| formula | symmetry | case | theory | remark | charge-state transition level (+/0) referenced to the VBM [eV] | charge-state transition level (+/0) under the CBM [eV] | charge-state transition level (0/-) referenced to the VBM [eV] | charge-state transition level (0/-) under the CBM [eV] |
|---|---|---|---|---|---|---|---|---|
| K4ZnAs2 | R-3m | interstitial As | HSE06 | further charges may be stable | 0.41 | 1.02 | 1.34 | 0.08 |